Calculated properties

| Formula | Symmetry | Case | Method | Remark | Highest zone-center phonon [cm⁻¹] |
|---|---|---|---|---|---|
| Pd5Ag3 | Cmmm | +1.6% uniaxial strain along [010], other dimensions held | PET-OMAD-S (machine-learned potential) | without LO-TO splitting | 204 |
| copper fluoride (CuF3) | P6322 | -2% isotropic strain within the (10-10) plane | GGA-PBEsol | without LO-TO splitting | 533 |
| RbCa2O6At | R-3 | on the lattice of RbSr2O6At | r2SCAN+D3(BJ)-ATM | without LO-TO splitting | 656 |
| Cd3ZnS2Te2 | Cm | - | r²SCAN | without LO-TO splitting | 296 |